Calculations on CuCaF4 in #140 with DFT-r2SCAN yield an electric field gradient (EFG) Vzz at calcium nuclei of 1.41 ×10²¹ V/m², a Ca quadrupolar asymmetry parameter ηQ of 0.00, a Ca quadrupolar coupling constant CQ (absolute value) of 1.39 MHz, a highest nuclear quadrupole resonance frequency of calcium of 0.299 MHz, an electric field gradient (EFG) Vzz at copper nuclei of -14.3 ×10²¹ V/m² and a Cu quadrupolar asymmetry parameter ηQ of 0.03. Calculations on Li2ScNpS4 in P2/m with DFT-r2SCAN yield an electric field gradient (EFG) Vzz at scandium nuclei of -0.81 ×10²¹ V/m², a Sc quadrupolar asymmetry parameter ηQ of 0.80, a Sc quadrupolar coupling constant CQ (absolute value) of 4.30 MHz and a highest nuclear quadrupole resonance frequency of scandium of 0.858 MHz. With DFT-r2SCAN, we obtain for BaCu3S3 in Pm-3n an electric field gradient (EFG) Vzz at barium nuclei of 0.00 ×10²¹ V/m², an electric field gradient (EFG) Vzz at copper nuclei of -0.46 ×10²¹ V/m², a Cu quadrupolar asymmetry parameter ηQ of 0.00, a Cu quadrupolar coupling constant CQ (absolute value) of 2.47 MHz, a highest nuclear quadrupole resonance frequency of copper of 1.23 MHz and an electric field gradient (EFG) Vzz at sulfur nuclei of 3.74 ×10²¹ V/m². With DFT-r2SCAN, we obtain for BaAu4In2Ga in R-3m an electric field gradient (EFG) Vzz at barium nuclei of -2.38 ×10²¹ V/m², a Ba quadrupolar asymmetry parameter ηQ of 0.00, a Ba quadrupolar coupling constant CQ (absolute value) of 13.6 MHz, a highest nuclear quadrupole resonance frequency of barium of 6.78 MHz, an electric field gradient (EFG) Vzz at indium nuclei of 5.83 ×10²¹ V/m² and an In quadrupolar asymmetry parameter ηQ of 0.00. With DFT-r2SCAN, we obtain for PdRhNi2 in #139 an electric field gradient (EFG) Vzz at palladium nuclei of 0.93 ×10²¹ V/m², a Pd quadrupolar asymmetry parameter ηQ of 0.00, a Pd quadrupolar coupling constant CQ (absolute value) of 14.9 MHz and a highest nuclear quadrupole resonance frequency of palladium of 4.47 MHz. With r2SCAN+U, we obtain for Na2BaCoV2O8 in P-3 an electric field gradient (EFG) Vzz at vanadium nuclei of -1.79 ×10²¹ V/m², a V quadrupolar asymmetry parameter ηQ of 0.04, a V quadrupolar coupling constant CQ (absolute value) of 2.26 MHz and a highest nuclear quadrupole resonance frequency of vanadium of 0.483 MHz. With DFT-r2SCAN, we obtain for Ti8GeSb2 in C2/m an electric field gradient (EFG) Vzz at germanium nuclei of 4.30 ×10²¹ V/m², a Ge quadrupolar asymmetry parameter ηQ of 0.95, a Ge quadrupolar coupling constant CQ (absolute value) of 20.4 MHz, a highest nuclear quadrupole resonance frequency of germanium of 3.13 MHz, an electric field gradient (EFG) Vzz at antimony nuclei of -4.20 ×10²¹ V/m² and a Sb quadrupolar asymmetry parameter ηQ of 0.72. With DFT-r2SCAN, we obtain for WNbB3 in #63 an electric field gradient (EFG) Vzz at niobium nuclei of 3.85 ×10²¹ V/m², a Nb quadrupolar asymmetry parameter ηQ of 0.25, a Nb quadrupolar coupling constant CQ (absolute value) of 29.8 MHz, a highest nuclear quadrupole resonance frequency of niobium of 4.94 MHz, an electric field gradient (EFG) Vzz at tungsten nuclei of 9.74 ×10²¹ V/m² and a W quadrupolar asymmetry parameter ηQ of 1. Calculations on ordered Sr0.5Ca0.5Zn in #26 with DFT-r2SCAN yield an electric field gradient (EFG) Vzz at strontium nuclei of -4.24 ×10²¹ V/m², a Sr quadrupolar asymmetry parameter ηQ of 0.71, a Sr quadrupolar coupling constant CQ (absolute value) of 31.3 MHz, a highest nuclear quadrupole resonance frequency of strontium of 4.99 MHz, an electric field gradient (EFG) Vzz at calcium nuclei of 2.12 ×10²¹ V/m² and a Ca quadrupolar asymmetry parameter ηQ of 0.82. With DFT-r2SCAN, we obtain for Cu2ZnSiSe4 (copper zinc silicon selenide) in #82 an electric field gradient (EFG) Vzz at selenium nuclei of 24.0 ×10²¹ V/m² and a Se quadrupolar asymmetry parameter ηQ of 0.31. Calculations on MnPd6Pt2 in C2/m with DFT-r2SCAN yield an electric field gradient (EFG) Vzz at manganese nuclei of 1.22 ×10²¹ V/m², a Mn quadrupolar asymmetry parameter ηQ of 0.20, a Mn quadrupolar coupling constant CQ (absolute value) of 9.77 MHz and a highest nuclear quadrupole resonance frequency of manganese of 2.91 MHz. Calculations on Na3B3O7H2 in #62 with DFT-r2SCAN yield an electric field gradient (EFG) Vzz at hydrogen nuclei of 3.23 ×10²¹ V/m², a H quadrupolar asymmetry parameter ηQ of 0.12, a H quadrupolar coupling constant CQ (absolute value) of 0.223 MHz and a highest nuclear quadrupole resonance frequency of hydrogen of 0.174 MHz.